First-principles data

Compound, Case, Theory, Remark, Result
isolated Pd atom adsorbed at the B-type ledge of Hf(0001) (triangular microfacet geometry), -, transition-state theory on RPBE with PBEsol's prefactor, "the same calculation in r2SCAN+rVV10 missed its lab check on barriers; the prefactor is assumed, and may be tenfold off", step-edge exchange rate per path for adatom descent at 25 °C 0.024 s⁻¹; step-edge exchange rate per path for adatom descent at 100 °C 16 s⁻¹; step-edge exchange rate per path for adatom descent at 250 °C 25000 s⁻¹; step-edge exchange rate per path for adatom descent at 400 °C 1.5e+06 s⁻¹
one Cl atom on a free-standing trigonal-prismatic (1H) MoS2 monolayer with one upper-plane S atom exchanged for O, where it lands from above, r2SCAN+rVV10, -, max. harmonic vib. freq. of the guest (frozen host) 170 cm-1